Simulation summary

In2Sc4BN7 (I4mm) | vdW-DF2 (remark: doubtful: it includes the strain energy of another functional's geometry) | formation energy from the elements -1.0 eV atom⁻¹